DFT results

Crystal & System & Theory & Remark & Result \\
\hline
CH$_{3}$CH$_{2}$CHC_ads → CH$_{3}$CHCHC_ads + H_ads on silicon-terminated tetragonal WSi$_{2}$(112) & - & harmonic transition-state theory on rev-vdW-DF2 & this method missed its lab check on barriers & base-10 logarithm of the forward reaction rate constant in s⁻¹ at 200 °C 9.0; base-10 logarithm of the forward reaction rate constant in s⁻¹ at 300 °C 9.8; base-10 logarithm of the forward reaction rate constant in s⁻¹ at 400 °C 10.3; common logarithm of the rate constant of the back reaction in s⁻¹ per site, at 300 °C and unit coverages 3.6 \\
amorphous ZrO$_{2}$ network & one He atom, at one cell's limiting aperture, a ring window of 4 Zr and 4 O atoms, centered 1.54 Å from the closest atom of the undeformed glass, nearest contact He–O 1.93 Å & r2SCAN+rVV10 & a learned potential made the glass; bonds of the glass change & hop distance over the barrier 6.4 Å; largest net host-atom displacement for the hop across the barrier 0.2 Å; single-jump E$_{a}$ from the less stable side (coarser settings) 1.72 eV; ΔE‡ for that one hop from the deeper to the shallower site (coarser settings) 2.14 eV \\